Computed values

Ge2IrNi in P2_1/m was studied in r²SCAN, where its R at λ = 450 nm equals 48 %, its R at λ = 550 nm equals 47 %, its R at λ = 633 nm equals 49 % and its R at λ = 650 nm equals 49 %.